{"compound": "Cu₄PtLa₂Ge₃", "space_group": "P-4m2, no. 115", "method": "r²SCAN", "ρ [g/cm^3]": 8.68}